First-principles data

compound & system & theory & remark & stable charge state at the VBM of amorphous La₂O₃ [e] & stable charge state with the Fermi level at the conduction band minimum of a-La₂O₃ [e] \\
\hline
O vacancy decorated with 2 H atoms near the amorphous La₂O₃/amorphous SiO₂ interface & d_int = 1.6 Å (in a-SiO₂, from interface #1) & DFT-r2SCAN & one site in one model; shallow levels aren't counted; the passivant doesn't stay bonded at the defect; the defect moves or rebonds away from this site; its depth differs with its charge & 4 & 0.00 \\
V_O with added N near the a-La₂O₃/a-HfO₂ interface & d_int = 0.5 Å (in a-HfO₂, from interface #1) & HISS & one site in one model; shallow levels aren't counted; includes a wider rearrangement of the stack; a more oxidized form may be more stable & 5 & -1 \\